DFT results

With PBEsol, we obtain for HfTa2MoC3(11-20) (R3m) (thickness t = 6.2 Å) an electron work function of 3.86 eV.
With PBEsol, we obtain for Pd3Se2(0001) (R32) (thickness t = 7.8 Å) an electron work function of 5.30 eV.
With r2SCAN, we obtain for a (11-20) film of SrLaZn2Si2 (slab thickness of about 8 Å, indexed in the ordered cell, La atoms nearest the surface replaced with Y) an electron work function of 3.44 eV.
With BEEF-vdW, we obtain for the (110) surface of V3Ag2 (I4/mmm) (4.2 Å film) an electron work function of 4.51 eV.